rVV10 run on TiVMo₂S₈ (space group P-1) finished: mean Ti–neighbor distance (6 nearest neighbors) = 2.431 angstrom